Calculated properties

an Al vacancy near the interface of pseudomorphic Al0.25Ga0.75N on GaN(0001), 1.0 Å into the Al0.25Ga0.75N from interface 2, the N face, (000-1), of GaN against Al0.25Ga0.75N, at a site bonded to 4 N by DFT-r2SCAN (remark: one site in one model; shallow levels aren't counted; the defect moves or rebonds away from this site) => thermodynamically stable charge state for EF at the GaN valence band maximum 3 e, stable charge state for the Fermi level at the GaN conduction band minimum -3 e
gaseous (CH2SiH2)2, name: 1,3-disilacyclobutane by G0W0@ωB97X-D3(BJ)//ωB97X-D3(BJ) => binding energy of occupied level 7, counted from the highest, with levels of like energy grouped 14.1 eV, binding energy of occupied level 8, counted from the highest, with levels of like energy grouped 15.1 eV, binding energy of occupied level 9, counted from the highest, with levels of like energy grouped 16.9 eV, binding energy of occupied level 10, counted from the highest, with levels of like energy grouped 17.2 eV
the aqueous cleavage of the Si-Si bond of Si(OH)3-SiF3 (a cluster model of silicon) by HF2⁻, 3 further explicit waters, etchant at 1 mol/L, associative path by PBE0-D3(BJ)/SMD//B3LYP-D4 (remark: this method missed its lab check; the change with temperature is unreliable) => log10 of the reaction rate per bond in 1/s from the Eyring equation at 80 °C with 1 M etchant 6.6
zinc-blende Si0.5Ge0.5, V_Ge–P_Si center, atomically ordered alloy, net magnetization 1 μB/cell (q = 0), 0 μB/cell (q = -1) by DFT-HSE06 (remark: the same atoms are lower as another defect; such values missed their lab check) => relaxation energy in charge state 0, from the equilibrium geometry of charge state -1 0.18 eV, Huang-Rhys parameter for charge state 0, from the relaxed geometry of charge state -1 14, effective vibrational quantum ħΩ at charge 0 along the generalized coordinate Q between charge states 0 and -1 13 meV, relaxation energy in charge state -1, from the equilibrium geometry of charge state 0 0.39 eV, Huang-Rhys parameter for charge state -1, from the relaxed geometry of charge state 0 23, effective vibrational quantum ħΩ at charge -1 along the generalized coordinate Q between charge states 0 and -1 17 meV
ZB GaAs, V_As–Ga_As center, spin magnetic moments of 1 and 0 μB in charge states 0 and -1, respectively, metastable in charge state -1 by DD-r²SCAN (remark: such values missed their lab check) => full width at half maximum of the emission band at 0 K for electron capture at charge 0 0.13 eV, PL FWHM (0 K, hole capture, initial charge -1) 0.12 eV
bare Pt(111), Mo atom (in F5Mo; bonded to 5 F, and to Pt of the surface) of the adsorbed product of the step MoF6 → MoF5* + F*, coverage 0.94 per nm² by r²SCAN+rVV10 (remark: the program warned about the relaxation's electronic state; the product may have lower forms) => length of the shortest molybdenum–fluorine bond 1.84 Å, max. Mo-F bond distance 1.88 Å, length of the Mo-Pt bond to the substrate 2.46 Å, vertical offset Δz from the highest non-H atom of the pre-adsorption surface 2.7 Å
cubic BN (F-43m, cubic), Nb_B by DD-RSH-CAM (remark: less sure for a partly filled d or f shell) => E(2+/+) - E_VBM 2.22 eV, E_CBM - E(2+/+) 4.32 eV, E(+/0) - E_VBM 3.75 eV, E_CBM - E(+/0) 2.79 eV
a single V adatom on bare AlN(10-10) by transition-state theory on HSE06//r²SCAN+rVV10 with r²SCAN+rVV10's prefactor (remark: the same calculation in r2SCAN+rVV10 missed its lab check on barriers; assumes that the spin changes freely along the path) => single-path hopping rate in the second most favourable direction at 25 °C 1.3e-16 s⁻¹, single-path hopping rate in the second most favourable direction at 100 °C 9.4e-11 s⁻¹, single-path hopping rate in the second most favourable direction at 250 °C 0.00044 s⁻¹, single-path hopping rate in the second most favourable direction at 400 °C 2.2 s⁻¹